DFT results

| formula | space group | case | functional | Drude plasma frequency [eV] |
|---|---|---|---|---|
| SrPd2Sb2 | P4/nmm | - | r2SCAN, from the optical spectrum | 4.07 |
| Nb2B3 | Cmcm | - | r2SCAN, from the optical spectrum | 5.66 |
| Heusler Cu₂HfAl | - | - | r2SCAN, from the optical spectrum | 5.83 |
| Zr4CuAl | P-6m2 | - | r2SCAN, from the optical spectrum | 2.65 |
| Ni₈AlSi₂ | No. 71 | - | r2SCAN, from the optical spectrum | 3.68 |
| Hf₂CS MAX phase | - | - | r2SCAN, from the optical spectrum | 3.43 |
| La₃Rh₄P₄ | No. 71 | - | r2SCAN, from the optical spectrum | 2.34 |
| HoAu₃Al₇ | No. 167 | wavelength: 633, thickness: 10 | PBEsol, from the optical spectrum | 3.65 |
| CrB-type scandium monosilicide | - | wavelength: 190, thickness: 10 | r2SCAN, from the optical spectrum | 4.00 |
| Pr₃GeN | No. 221 | - | r2SCAN, from the optical spectrum | 4.46 |
| In₂Bi | No. 194 | - | r2SCAN+rVV10, from the optical spectrum | 6.42 |
| Fe₇Ni₃ | No. 12 | - | r2SCAN, from the optical spectrum | 6.34 |
| Nd₂BiO₂ | No. 139 | - | r2SCAN, from the optical spectrum | 4.38 |
| LuAlB4 | Pbam | - | r2SCAN, from the optical spectrum | 4.21 |
| SrNb₄O₆ | No. 123 | - | r2SCAN, from the optical spectrum | 3.06 |
| Hf₂Sn | No. 62 | - | r2SCAN+rVV10, from the optical spectrum | 2.25 |
| AgSn₂Se₃ | No. 164 | - | r2SCAN+rVV10, from the optical spectrum | 4.25 |
| Hf4N | Cmce | - | r2SCAN, from the optical spectrum | 2.26 |
| BaLaCu10 | Pmmm | - | r2SCAN, from the optical spectrum | 4.29 |
| Cs₆ReAs₄ | No. 186 | - | r2SCAN+rVV10, from the optical spectrum | 0.80 |
| Rb₂Sb₃Te₆ | No. 12 | wavelength: 633, thickness: 10 | r2SCAN+rVV10, from the optical spectrum | 1.94 |
| Hf₄FeN₂ | No. 63 | - | r2SCAN, from the optical spectrum | 2.52 |
| Ta4GeC2 | Cmcm | - | r2SCAN, from the optical spectrum | 3.30 |
| ZrNb2C | Cmmm | - | r2SCAN, from the optical spectrum | 4.00 |
| Sr₂Rh₂Cu₁₅ | No. 166 | - | r2SCAN, from the optical spectrum | 3.47 |
| antiperovskite Nd₃InC | - | - | r2SCAN+rVV10, from the optical spectrum | 1.67 |
| Nb₃Pd | No. 65 | - | r2SCAN, from the optical spectrum | 6.01 |
| Ti₆Ni₇ | No. 166 | - | r2SCAN, from the optical spectrum | 2.26 |
| Bi₁₂ScO₂₀ | No. 197 | - | r2SCAN, from the optical spectrum | 1.17 |
| ErNiSn | No. 62 | - | r2SCAN, from the optical spectrum | 3.66 |
| Ni₁₅O₁₆ | No. 166 | - | r2SCAN, from the optical spectrum | 0.80 |
| Zr2ZnAl3 | P63/mmc | - | r2SCAN+rVV10, from the optical spectrum | 2.87 |